Computed values

compound  space group  case  functional  remark  result
ScGe  Pnma  -  DFT (PBEsol)  -  electronic density of states near the Fermi level (within about 0.2 eV) 0.466 states/eV per atom
Pt4Pd3In  I4/mmm, No. 139  -  DFT-LDA  -  electronic density of states near the Fermi level (within about 0.2 eV) 1.290 states/eV per atom
ScTiP2  R-3m, No. 166  at 10 GPa  BEEF-vdW  -  electronic density of states near the Fermi level (within about 0.2 eV) 0.488 states/eV per atom; average v_F 4.520 10⁵ m/s
Y4PNS2  P2/m, No. 10  -  r2SCAN meta-GGA  -  electronic density of states near the Fermi level (within about 0.2 eV) 0.283 states/eV per atom
Ga2PSb  R3m  +1.2% uniaxial strain along [0001]  BEEF-vdW  -  electronic density of states near the Fermi level (within about 0.2 eV) 0.056 states/eV per atom; energy relative to the unstrained structure 1.148 meV/atom; uniaxial stress σ (positive in tension) 1.294 GPa
RuCuAl  I4mm, No. 107  -  HSE06 hybrid DFT  -  electronic density of states near the Fermi level (within about 0.2 eV) 0.600 states/eV per atom; average v_F 4.102 10⁵ m/s
Sn2GePb5  Pm, No. 6  +3% biaxial strain in the (001) plane  HSE03  -  electronic density of states near the Fermi level (within about 0.2 eV) 0.170 states/eV per atom; mean biaxial stress (tension positive) 1.895 GPa
ZrRh2Pd  P4/mmm  on the lattice of TiRh2Pd  DFT (PBEsol)  -  electronic density of states near the Fermi level (within about 0.2 eV) 0.798 states/eV per atom; average v_F 4.267 10⁵ m/s; polarization-averaged intraband plasma energy 5.866 eV; bare in-plane plasma frequency ω_p,ab 5.949 eV; free-carrier plasma energy in the c direction 5.695 eV; bulk resistivity × MFP, directional mean 7.626 10⁻¹⁶ Ω m²
Sc2Cu3In2  R-3m  -  r2SCAN meta-GGA  -  electronic density of states near the Fermi level (within about 0.2 eV) 0.615 states/eV per atom
CuAu2Zn  I-4m2  -  HSEsol  -  electronic density of states near the Fermi level (within about 0.2 eV) 0.241 states/eV per atom; average v_F 13.62 10⁵ m/s
MoTi4C5  I4/m, No. 87  -  HSE12s  -  electronic density of states near the Fermi level (within about 0.2 eV) 0.235 states/eV per atom
TaW3  P4/mmm, No. 123  -  LAK  -  electronic density of states near the Fermi level (within about 0.2 eV) 0.325 states/eV per atom; average v_F 7.389 10⁵ m/s
Ca2FeO3  Immm, No. 71  -  r2SCAN-L  -  electronic density of states near the Fermi level (within about 0.2 eV) 0.367 states/eV per atom; spin polarisation of the electronic states near the Fermi level -71.04 %
Pd2NiSn  Fm-3m  on the lattice of Pd2AgSn  DFT-LDA  -  electronic density of states near the Fermi level (within about 0.2 eV) 0.684 states/eV per atom; average v_F 5.181 10⁵ m/s; max. atomic spin moment m_s 0.000 μB
Ta5Mo2  R-3m, No. 166  -  r2SCAN meta-GGA  -  electronic density of states near the Fermi level (within about 0.2 eV) 0.934 states/eV per atom
La4NiAl3  Pmm2  on the lattice of La4NiGa3  AM05  -  electronic density of states near the Fermi level (within about 0.2 eV) 1.066 states/eV per atom
Sr2NbO4  I4/mmm, No. 139  -1% uniaxial strain along [110]  DFT (PBEsol)  -  electronic density of states near the Fermi level (within about 0.2 eV) 0.397 states/eV per atom; energy relative to the unstrained structure 0.581 meV/atom; uniaxial stress σ (positive in tension) -1.340 GPa
Ti4CO  P2/m, No. 10  on the lattice of Zr4CO  MS0  -  electronic density of states near the Fermi level (within about 0.2 eV) 0.807 states/eV per atom
VMo5Ge2  P-4m2, No. 115  -  DFT (PBEsol)  -  electronic density of states near the Fermi level (within about 0.2 eV) 0.523 states/eV per atom; shear modulus (VRH average) 129.8 GPa; Young's modulus (Voigt–Reuss–Hill average) 331.9 GPa; elastic stiffness constant C11 461.0 GPa; elastic stiffness constant C12 141.8 GPa; elastic stiffness constant C13 145.4 GPa
YRh2B2  Fddd, No. 70  on the lattice of CaRh2B2  AM05  -  electronic density of states near the Fermi level (within about 0.2 eV) 0.445 states/eV per atom
Sc2Te3  C2/c, No. 15  at 4 GPa  WC  -  electronic density of states near the Fermi level (within about 0.2 eV) 0.095 states/eV per atom
Au4Ag2ZnCd  I4/mmm, No. 139  +1% uniaxial strain along [110]  DFT (PBEsol)  -  electronic density of states near the Fermi level (within about 0.2 eV) 0.288 states/eV per atom; energy relative to the unstrained structure 0.130 meV/atom; uniaxial stress σ (positive in tension) 0.376 GPa
B8 AlAs  -  -1.2% biaxial strain in the (0001) plane  DFT (PBEsol)  -  electronic density of states near the Fermi level (within about 0.2 eV) 0.225 states/eV per atom; average v_F 6.214 10⁵ m/s; energy relative to the unstrained structure 2.125 meV/atom; mean biaxial stress (tension positive) -1.823 GPa
TiHfCAs  P-6m2, No. 187  -  rVV10  -  electronic density of states near the Fermi level (within about 0.2 eV) 0.662 states/eV per atom
Ni2AgSn  P6_3/mmc, No. 194  on the lattice of Ni2InSn  BEEF-vdW  -  electronic density of states near the Fermi level (within about 0.2 eV) 0.677 states/eV per atom
Cu2GeTe3  Imm2  -2.25% uniaxial strain along [001]  DFT (PBEsol)  -  electronic density of states near the Fermi level (within about 0.2 eV) 0.185 states/eV per atom; energy relative to the unstrained structure 1.563 meV/atom; uniaxial stress σ (positive in tension) -0.811 GPa
MgSn2  R32, No. 155  on the lattice of MgIn2  r2SCAN+rVV10  doubtful  electronic density of states near the Fermi level (within about 0.2 eV) 0.443 states/eV per atom
ordered Ca0.5Sr1.5Zn  P4mm, No. 99  -  DFT (PBEsol)  -  electronic density of states near the Fermi level (within about 0.2 eV) 0.779 states/eV per atom; shear modulus (VRH average) 15.16 GPa; Young's modulus (Voigt–Reuss–Hill average) 36.90 GPa; elastic stiffness constant C11 46.21 GPa; elastic stiffness constant C12 8.89 GPa; elastic stiffness constant C13 13.15 GPa
TiGe  Pnma, No. 62  -  WC  -  electronic density of states near the Fermi level (within about 0.2 eV) 0.320 states/eV per atom
TaRh2Al  P4/mmm, No. 123  -  r2SCAN+rVV10+SOC  -  electronic density of states near the Fermi level (within about 0.2 eV) 0.478 states/eV per atom; average v_F 6.137 10⁵ m/s
Ni2SnSb  P-6m2, No. 187  -  DFT (PBEsol)  -  electronic density of states near the Fermi level (within about 0.2 eV) 0.489 states/eV per atom; average v_F 6.592 10⁵ m/s; polarization-averaged intraband plasma energy 6.270 eV; bare in-plane plasma frequency ω_p,ab 6.905 eV; free-carrier plasma energy in the c direction 4.752 eV; bulk resistivity × MFP, directional mean 9.592 10⁻¹⁶ Ω m²
Hf2Ta2C3N  Pmmm, No. 47  -  DFT (PBEsol)  -  electronic density of states near the Fermi level (within about 0.2 eV) 0.231 states/eV per atom; shear modulus (VRH average) 201.3 GPa; Young's modulus (Voigt–Reuss–Hill average) 491.9 GPa; Poisson's ratio (Voigt–Reuss–Hill average) 0.222; isotropic aggregate V_P 6.345 km/s; transverse sound velocity v_t of the polycrystalline aggregate 3.795 km/s